According to r²SCAN+rVV10, the reaction APTES → Si(OEt)2(C3H8N)* + OEt* (APTES = (3-aminopropyl)triethoxysilane) on clean TiN (100) facet (1.16 nm² periodic slab model) (remark: crowded by its periodic images) has a Bader partial charge on the reacting Ti atom in the transition-state structure of 1.98 e, a Bader partial charge on the reacting N atom in the transition-state structure of -2.09 e, a Bader partial charge on the reacting Si atom in the transition-state structure of 3.13 e and a Bader partial charge on the reacting O atom in the transition-state structure of -1.23 e.